Computed values

rev-vdW-DF2 run on Sn2SSe3 [P3m1] finished: ΔHf = -0.4 eV/atom
PBEsol run on Hf4ZrN5 [R-3m] finished: density of states N(E) averaged over approximately EF ± 0.2 eV = 0.302 states/eV per atom